HSE06 ΔSCF on r2SCAN+rVV10 geometries gives an O atom (bonded to C) of intact adsorbed Mo(CO)6 on hydroxylated m-HfO2(-111) slab with 2.3 singly coordinated and 2.3 bridge-bonded OH groups per nm² of surface (at a coverage of 0.76/nm²) (remark: its lab check passed, but had no case like this; a bond of the surface opens) a core-level O 1s binding energy (from the vacuum level of the adsorbate-free surface, calibrated to one measured line) of 538.03 eV and a core-level O 1s binding-energy shift (relative to the substrate's own line) of 2.83 eV.